First-principles data

With r²SCAN, we obtain for HfTa3Nb2Ru6 [P4mm, no. 99] a ΔH_f of -0.40 eV/atom. With PBEsol, we obtain for VSn2 [Fddd] a ΔH_f of -0.14 eV/atom. With PET-OMAD-S (machine-learned potential), we obtain for NaInSb [P1, no. 1] a ΔH_f of -0.25 eV/atom. Calculations on InB3N2As2 [P-6m2, no. 187] with rev-vdW-DF2 yield a ΔH_f of 2.17 eV/atom. Calculations on Mg2CuInS4 [I-42m] with LDA (remark: doubtful: it includes the strain energy of another functional's geometry) yield a ΔH_f of -1.03 eV/atom. With BLYP, we obtain for Ge3Hg3Se5Te [C2/m, no. 12] (remark: doubtful: it includes the strain energy of another functional's geometry) a ΔH_f of -0.12 eV/atom. Calculations on Li2HPS4 [P1] with r²SCAN+D3(BJ) (remark: doubtful: it includes the strain energy of another functional's geometry) yield a ΔH_f of -0.82 eV/atom. Calculations on ordered Sr0.25Ca0.75Po [Pm-3m, no. 221] with HSE06 yield a ΔH_f of -1.60 eV/atom. With PET-OMat-S (machine-learned potential), we obtain for NbRuCoAl [Pmmm, no. 47] a ΔH_f of -0.40 eV/atom. With r²SCAN, we obtain for Cr4Ru [I4/m, no. 87] (remark: doubtful: a missing or small moment may come from starting with too little spin, or none) a ΔH_f of 0.28 eV/atom. With rVV10, we obtain for W3TiS6Te2 [Imm2, no. 44] a ΔH_f of -0.74 eV/atom. Calculations on Co2O [Pnnm, no. 58] with HSE06 yield a ΔH_f of -0.61 eV/atom. With r²SCAN+rVV10, we obtain for Y3Lu3Ta2O14 [C2, no. 5] (remark: doubtful: it includes the strain energy of another functional's geometry) a ΔH_f of -3.79 eV/atom. Calculations on Sr2AgAuO4 [C2/m] with MS2 (remark: doubtful: it includes the strain energy of another functional's geometry) yield a ΔH_f of -1.50 eV/atom. Calculations on Co2FePd [P4/nmm, no. 129] with HSE06 (remark: doubtful: it includes the strain energy of another functional's geometry) yield a ΔH_f of -0.26 eV/atom. With r²SCAN, we obtain for Ti6Co5Pd [Immm, no. 71] a ΔH_f of -0.42 eV/atom.